{"compound": "B-Nb2O5", "space_group": "C2/c", "system": "Ge on Nb's site", "method": "DD-RSH-CAM", "minimum Ge–O interatomic distance in charge state +1 [Å]": 1.76, "off-center distance of the Ge dopant, charge state +1 [Å]": 0.24, "minimum Ge–O interatomic distance in charge state 0 [Å]": 1.86, "off-center distance of the Ge dopant, charge state 0 [Å]": 0.25, "minimum Ge–O interatomic distance in charge state -1 [Å]": 1.81, "off-center distance of the Ge dopant, charge state -1 [Å]": 0.15}